* N-modified Mo(110) (10.7 N nm⁻² added to the bare surface), recoil ejection of N from the surface, N recoil perpendicular to and away from the surface, site 0.33 Å below the outermost atom, 3 N–Mo surface bonds, cell area 0.84 nm², 0 K: r²SCAN molecular dynamics (remark: not checked against measurements) estimated residual outward kinetic energy of N after escape, for a recoil energy of 10.2 eV 0.56 eV